DFT results

## adsorbate-free Ru(0001), C atom (bonded to H, 2 C and Ru; one of 4 alike) of intact adsorbed tricarbonyl(1,3-cyclohexadiene)ruthenium, surface coverage 0.99 nm⁻²
PBEsol ΔSCF on r2SCAN+rVV10 geometries results
remark: not checked against measurements; at best metastable, as a reacted form is lower; a charge-transfer final state, so the main line may lie higher
core-level C 1s binding-energy shift (relative to C bonded to H, 2 C and Ru in gaseous Ru(chd)(CO)3, a mean over 4 such atoms, after adding the adsorbate-free surface's work function): -1.38 eV